Task: estimate the r2SCAN result for ordered BeS0.5Se0.5 in I-42d, tetragonal (external pressure of 12 GPa).
Answer: volume change -10.46 %

Task: estimate the r2SCAN result for Ti3Fe2Zn in P4/mmm (at 2.5 GPa).
Answer: volume change -1.408 %

Q: What does PBEsol give for ordered In0.5Al0.5N in P-4m2, tetragonal (external pressure of 3 GPa)?
A: The volume change is -1.718 %.

Q: What does r2SCAN give for BeZnSeTe in P3m1, trigonal (external pressure of 1.5 GPa)?
A: The volume change is -2.251 %.

Q: What does r2SCAN give for the magnesium nitride Mg3N2 in R-3c, rhombohedral (external pressure of 4 GPa)?
A: The volume change is -2.990 %.

Q: What does r2SCAN give for GaAl2PAs2 in P3m1, trigonal (external pressure of 1 GPa)?
A: The volume change is -1.223 %.

Q: What does r2SCAN give for rutile-type ZrO2 in P42/mnm, tetragonal (external pressure of 6 GPa)?
A: The volume change is -2.663 %.

Task: estimate the r2SCAN result for ordered ScAl0.25Ga0.75 in Cm, monoclinic (external pressure of 5 GPa).
Answer: volume change -5.810 %

Q: What does HSE06 give for hexagonal Na3Sb in P63/mmc, hexagonal (external pressure of 4 GPa)?
A: The volume change is -12.91 %.

Q: What does r2SCAN give for VMo2CrO6 in R3 (at 4 GPa)?
A: The volume change is -1.456 %.

Task: estimate the r2SCAN result for HgGa2S2Se2 in C2 (at 2 GPa).
Answer: volume change -4.346 %

Q: What does r2SCAN give for Cu4TiTe4 in I-42m (at 4 GPa)?
A: The volume change is -5.780 %.

Q: What does r2SCAN give for Au2AgZn in P4/mmm (at 12 GPa)?
A: The volume change is -7.199 %.

Q: What does r2SCAN give for ordered AlAs0.5Sb0.5 in P3m1, trigonal (external pressure of 1.5 GPa)?
A: The volume change is -2.228 %.

Q: What does PBEsol give for the zirconium nickel silicide ZrNi2Si2 in I4/mmm, tetragonal (external pressure of 2.5 GPa)?
A: The volume change is -1.305 %.

Q: What does HSE06 give for the silver mercury aluminum telluride AgHg2AlTe4 in I-42m, tetragonal (external pressure of 3 GPa)?
A: The volume change is -5.869 %.